Relaxed structures from a DFT study of the reaction cyclo[C(CC)CHCHCHCH]* → CHCHCHCHCCC* on Mo(110) precovered with 10.7 O per nm²

They can include metastable forms and reference structures, such as a clean host or a free molecule. Learned potentials proposed many of the starting structures, and made any amorphous part.

A slab (Mo64O12), relaxed in rev-vdW-DF2 with the first 32 atoms held:
76
Lattice="10.9074 0 0 -3.6358 10.2836 0 0 0 22.5" pbc="T T F"
Mo 0 0 6
Mo 2.727 0 6
Mo 5.454 0 6
Mo 8.181 0 6
Mo -0.909 2.571 6
Mo 1.818 2.571 6
Mo 4.545 2.571 6
Mo 7.272 2.571 6
Mo -1.818 5.142 6
Mo 0.909 5.142 6
Mo 3.636 5.142 6
Mo 6.363 5.142 6
Mo -2.727 7.713 6
Mo 0 7.713 6
Mo 2.727 7.713 6
Mo 5.454 7.713 6
Mo 0.909 1.285 8.226
Mo 3.636 1.285 8.226
Mo 6.363 1.285 8.226
Mo 9.089 1.285 8.226
Mo 0 3.856 8.226
Mo 2.727 3.856 8.226
Mo 5.454 3.856 8.226
Mo 8.181 3.856 8.226
Mo -0.909 6.427 8.226
Mo 1.818 6.427 8.226
Mo 4.545 6.427 8.226
Mo 7.272 6.427 8.226
Mo -1.818 8.998 8.226
Mo 0.909 8.998 8.226
Mo 3.636 8.998 8.226
Mo 6.363 8.998 8.226
Mo -1.787 5.113 10.447
Mo 6.388 5.136 10.446
Mo 5.454 7.69 10.403
Mo 4.577 10.258 10.448
Mo -0.869 2.545 10.491
Mo 1.849 2.556 10.482
Mo 4.58 2.588 10.452
Mo 7.321 2.551 10.46
Mo 0.91 5.143 10.488
Mo 3.65 5.147 10.467
Mo 0.014 7.72 10.521
Mo 2.734 7.714 10.466
Mo 8.172 7.679 10.454
Mo -0.874 10.242 10.497
Mo -3.616 10.252 10.461
Mo 1.852 10.271 10.515
Mo 5.545 3.787 12.648
Mo 4.58 6.303 12.647
Mo 7.223 6.388 12.572
Mo 3.683 8.881 12.605
Mo 6.649 1.198 12.73
Mo 9.282 1.243 12.666
Mo 1.167 1.256 12.685
Mo 3.913 1.39 12.678
Mo 0.086 3.798 12.749
Mo 2.794 3.821 12.738
Mo 8.22 3.832 12.732
Mo -0.943 6.355 12.732
Mo 1.81 6.369 12.692
Mo -1.923 8.871 12.654
Mo 6.327 8.906 12.661
Mo 0.679 9.119 13.12
O 2.648 0.118 13.716
O 10.618 0.166 13.796
O 2.242 8.103 13.783
O 5.216 0.407 13.938
O 9.559 2.832 13.883
O 1.426 2.86 13.932
O 6.837 2.859 13.881
O 4.176 2.974 13.914
O 0.4 5.457 13.911
O 3.223 5.505 13.874
O 8.46 5.512 13.878
O -0.7 7.948 13.978
